Simulation summary

DFT-PBE run on MgGeSn2O6 (space group R3, rhombohedral) finished: bulk modulus B = 122 GPa
DFT-PBE run on InGaAl2P3As (space group Cm) finished: mass per unit volume = 3.703 g/cc, mean nearest-neighbor separation = 2.424 angstrom, unit cell dimension a = 13.30 angstrom, lattice parameter b = 3.998 angstrom, c-axis lattice parameter = 6.960 angstrom, conventional unit-cell parameter β = 100.0 degrees
PBE+D3(BJ) run on Mo2WNbS8 (space group P1, triclinic) (remark: doubtful) finished: N(E) within ~0.4 eV of E_F = 0.234 states/eV per atom
EAM (force field) run on CuAl (space group R-3m, rhombohedral), (10-10) surface plane, 7.1-Å-thick slab finished: specific surface energy = 1.36 J/m²
DFT (LDA) run on PbSi5GeC5 (space group Cm, monoclinic) finished: computed E_gap = 0.00 eV
DFT-PBE run on Fe2Co (space group Cmme), (110) surface, 5.8 Å film finished: net spin moment = 2.43 Bohr magnetons per atom
DFT-PBE run on In4HgZnS8 (space group F-43m, cubic) finished: computed E_gap = 0.66 eV
DFT-r2SCAN run on bcc Li, neutral V_Li center, simulation box of 54 atoms finished: N(E) within ~0.4 eV of E_F = 0.439 states/eV per atom